Mo(110), with half a layer of O in threefold hollows (2×1), surface Mo atom (bonded to O and 10 Mo, and to S of the adsorbate; 1.1 Å below the adsorbate-free surface's top heavy atom) beside intact adsorbed PhSH, coverage 0.89 per nm² by r2SCAN on r2SCAN+rVV10 geometries => ground-state QTAIM charge of Mo 0.45 e, Mo Bader charge (core-hole state, incl. hole charge) 0.01 e